Computed values

RPBE gives Ca3Mg4Ga4 in Immm (remark: −2.15 eV and −2.18 eV on other faces) a DFT-RPBE adsorption energy E$_{ads}$ of Cl of -2.625 eV. RPBE predicts that a (001)-oriented Ti$_{3}$Tc$_{2}$Tl surface in P4/mmm, #123 has a DFT-RPBE adsorption energy E$_{ads}$ of Cl of -2.16 eV, an energy of adsorption of OH (GGA-RPBE) of -1.55 eV and an E$_{ads}$(Cl) − E$_{ads}$(OH) (RPBE) of -0.601 eV. RPBE predicts that a (111)-oriented FeIrAl$_{2}$ surface in P4/mmm, #123 has a DFT-RPBE adsorption energy E$_{ads}$ of Cl of -0.797 eV. RPBE gives the (101) surface of LaMg3Ru in Pnma (slab: large) a DFT-RPBE adsorption energy E$_{ads}$ of Cl of -2.24 eV, an energy of adsorption of OH (GGA-RPBE) of -1.55 eV and an E$_{ads}$(Cl) − E$_{ads}$(OH) (RPBE) of -0.69 eV. RPBE predicts that a (001)-oriented HfZn$_{2}$Ge surface in P4/mmm, #123 (slab: large) has a DFT-RPBE adsorption energy E$_{ads}$ of Cl of -1.72 eV, an energy of adsorption of OH (GGA-RPBE) of -1.25 eV and an E$_{ads}$(Cl) − E$_{ads}$(OH) (RPBE) of -0.469 eV. RPBE predicts that a (0001)-oriented Mg$_{2}$RuGa surface in P6$_{3}$/mmc, #194 has a DFT-RPBE adsorption energy E$_{ads}$ of Cl of -1.732 eV. RPBE predicts that a (110)-oriented La$_{3}$Co$_{4}$Si$_{4}$ surface in I$\bar{4}$3m, #217 has a DFT-RPBE adsorption energy E$_{ads}$ of Cl of -2.41 eV. RPBE predicts that the (100) surface of Cu3AsSe4 in P-43m (slab: large) has a DFT-RPBE adsorption energy E$_{ads}$ of Cl of 0.18 eV.